r2SCAN gives an In atom (bonded to 6 O; 3.49 Å from the defect) at interstitial H (charge -1; as a hydroxyl; nearest metals In at 2.6 Å, In at 2.6 Å, In at 2.9 Å, In at 3.2 Å and In at 3.5 Å) in amorphous indium-gallium oxide (3:1 In:Ga) (remark: such values missed their lab check, which had only other elements; a learned potential made the glass; metals trap two of the electrons, and in HSE06 such forms are almost never as stable as charge +1) a ¹¹⁵In NMR quadrupolar coupling parameter C_Q of 269 MHz and a quadrupolar asymmetry parameter ηQ of 0.42.
r2SCAN gives an In atom (bonded to 5 O; 3.80 Å from the defect) at interstitial H (charge -1; as H on metal; nearest metals In at 1.8 Å, In at 1.8 Å, Ga at 3.0 Å, Ga at 3.1 Å and In at 3.3 Å) in amorphous indium-gallium oxide (2:1 In:Ga) (remark: such values missed their lab check, which had only other elements; a learned potential made the glass; usually not the lowest form at this charge; the sign means little, as η is near 1) a ¹¹⁵In NMR quadrupolar coupling parameter C_Q of -284 MHz and a quadrupolar asymmetry parameter ηQ of 0.93.
HSE06 on r²SCAN geometries predicts that an In atom (neighbours O at 2.06, 2.10, 2.11, 2.17 and 2.19 Å; nearest metal Zn at 3.17 Å; 2.39 Å from the defect) at an O vacancy (charge +2; the missing O was bonded to 2 In and 1 Zn; nearest metals In at 2.4 Å, Zn at 2.6 Å, In at 2.8 Å, In at 3.0 Å and In at 3.1 Å) in amorphous In-Zn oxide (In:Zn = 2:1) (remark: such values missed their lab check, which had only other elements; a learned potential made the glass; the sign means little, as η is near 1) has a ¹¹⁵In NMR quadrupolar coupling parameter C_Q of -263 MHz and a quadrupolar asymmetry parameter ηQ of 0.94.
LAK on r²SCAN geometries gives an In atom (bonded to 5 O at 2.06 to 2.21 Å) (the lower in coupling of 2 such) in amorphous indium-zinc oxide (5:1 In:Zn) (defect-free, melt-quenched sample 6) (remark: such values missed their lab check, which had only other elements; a learned potential made the glass) a ¹¹⁵In NMR quadrupolar coupling parameter C_Q of -206 MHz.
HSE06 on r²SCAN geometries gives an In atom (bonded to 6 O; 3.95 Å from the defect) at an O vacancy (charge 0; the missing O was bonded to 4 In; nearest metals In at 1.9 Å, In at 2.1 Å, In at 2.3 Å, In at 2.8 Å and In at 3.9 Å) in In2O3 (amorphous) (remark: such values missed their lab check, which had only other elements; a learned potential made the glass; the structure isn't a minimum in HSE06; it may ionize in a larger cell) a ¹¹⁵In NMR quadrupolar coupling parameter C_Q of -158 MHz.